HSE06 gives NbFeBa$_2$O$_6$ (space group Fm$\bar{3}$m, #225) (remark: not the ground state) a cell volume per atom of 13 A^3/atom.
PBEsol gives Al$_4$Cu$_2$Ag (100) (space group I4mm, #107) (4.1 Å film) (remark: doubtful: the cell's symmetry or starting geometry may have kept it from a lower structure) an average nearest-neighbor distance ⟨d$_{NN}$⟩ of 2.591 angstrom and a height difference between the highest and lowest nuclei in the film of 2.843 angstrom.